Within hybrid DFT (HSE06), SrCaNBr (R3m) is found to have a theoretical minimum direct band gap of 3.23 eV and a theoretical electronic band gap Eg with SOC included of 3.22 eV.

Mg2(O2)F5 (Cmmm) was studied in DFT (r2SCAN), where its average volume per atom equals 11.0 A^3/atom.